Calculated properties

crystal  symmetry  case  method  result
SnK₂SeTe  P1̄, no. 2  -  HISS  calculated largest spacing between adjacent energy levels near the Fermi level 1.412 eV; calculated energy separation between the highest filled and lowest empty states 1.412 eV
CsNa2TaSeS3  Cm  -  DFT (PBEsol)  mass density 3.777 g/cm^3; mean nearest-neighbour distance 2.569 angstrom; unit cell dimension a 8.860 angstrom; b-axis lattice constant 10.06 angstrom; unit cell dimension c 6.810 angstrom; conventional-cell β 129.2 degrees
lanthanum palladium silver germanide La₂PdAgGe₂  P6̄m2, no. 187  (112̄0) slab, slab thickness = 6.6 Å  r²SCAN+D3(BJ)+SOC  vacuum work function 3.8 eV
CrAl₁₂ intermetallic  -  (001)-oriented film, thickness ≈ 8 Å, Si substituted for the outermost Al  HSEsol  vacuum work function 4.4 eV
InSc₄C₂S  P6̄m2, no. 187  silicon at the indium position (Si_In), substituted fraction x = 1/4  DFT (PBEsol)  electronic DOS in a window of about ±0.4 eV centered on the Fermi energy 0.353 states/eV per atom
zirconium chromium phosphide ZrCr₆P₄  P6̄m2, no. 187  neutral carbon interstitial defect (Cᵢ), 33-atom host supercell  PBEsol+DMFT  largest paramagnetic-state d-shell local moment at long times 1.080 Bohr magnetons; largest instantaneous d-electron local moment 2.213 Bohr magnetons
Sr2YCu3O6  -  (101) film, about 11 Å thick (on the ordered crystal's own axes)  DFT (r2SCAN)  vacuum work function 3.5 eV
YInO3  P63cm  W substituting for Y (site 2 of 2), 1 in 6  DFT (PBEsol)  substitution energy 7.3 eV
yttrium manganese carbide YMnC₂  P6₃/mmc, no. 194  (112̄0) slab, slab thickness = 6.7 Å  PBEsol+DMFT  largest paramagnetic-state d-shell local moment at long times 2.595 Bohr magnetons; largest instantaneous d-electron local moment 2.970 Bohr magnetons
NbZr₅CN₅  P4/mmm, no. 123  neutral niobium-on-zirconium antisite (Nb_Zr) (next to 1 C and 5 N), 48-atom host supercell  r²SCAN+D3(BJ)  electronic DOS in a window of about ±0.4 eV centered on the Fermi energy 0.290 states/eV per atom
ScY₃Sb₃Te  Amm2, no. 38  -  PET-OMat-S (machine-learned potential)  heat of formation -1.2 eV per atom
W₃Mo₅ intermetallic  Pmm2, no. 25  -  DFT (r2SCAN)  unit cell dimension a 3.155 angstrom; b-axis lattice constant 4.467 angstrom; unit cell dimension c 8.934 angstrom
La2Co2O5  C2/c  -  MACE-MPA-0 (machine-learned potential)  Voigt–Reuss–Hill shear modulus 35.52 GPa; Hill-averaged Young's modulus 95.91 GPa; ω_max(Γ) of the simulation cell 516.0 cm^-1; isotropic Poisson ratio (VRH) 0.350; vL (polycrystal) 4.884 km s⁻¹; transverse elastic wave velocity in the polycrystal 2.346 km s⁻¹
tin germanide SnGe₁₃  P1, no. 1  -  DFT (LDA)  electronic DOS in a window of about ±0.4 eV centered on the Fermi energy 0.055 states/eV per atom
Nb₅Pt intermetallic  Cmmm, no. 65  -  DFT (PBEsol)  average volume per atom 17 A^3/atom
AgZn2AlO4  Fmm2  -  hybrid DFT (HSE06)  unit cell dimension a 6.817 angstrom; b-axis lattice constant 6.818 angstrom; unit cell dimension c 8.457 angstrom; mass density 5.570 g/cm^3; mean nearest-neighbour distance 1.896 angstrom; mean Al–neighbor distance (4 nearest neighbors) 1.768 angstrom